First-principles data

Crystal & Case & Method & Remark & Shortest bond from adsorbate O to surface Rh [Å] & O-O bond length within the adsorbate [Å] & O-H bond length within the adsorbate [Å] \\
\hline
OOH adsorbed on Rh(111) already carrying 3.0 PF$_{3}$ adsorbates per square nanometre & 1.01 nm² surface supercell & rev-vdW-DF2 & an adsorbed state may be short-lived & 2.06 & 1.58 & 0.98 \\